Calculations on TlMnCrCl6 (F-43m) (transition: Curie) with r2SCAN+U+rVV10 fit to orders, Monte Carlo yield a Curie temperature by the fit to orders of 189 K.
Calculations on AgMnIO₆ (P312, No. 149) (transition: Curie) with r2SCAN+U fit to orders, Monte Carlo yield a Curie temperature by the fit to orders of 29 K.